Computed values

Calculations on gaseous VBr (name: vanadium monobromide) with PBE0-D3(BJ)//ωB97X-D3(BJ) (remark: not checked against measurements; not a one-electron transition, so may not be a spectrum's first strong band) yield a vertical ionization energy of 7.52 eV.
With ωB97M-V//ωB97X-D3(BJ), we obtain for gaseous Te(OEt)2 (name: diethoxotellurium) a change in the cation's energy on relaxing from the neutral's geometry of -0.37 eV.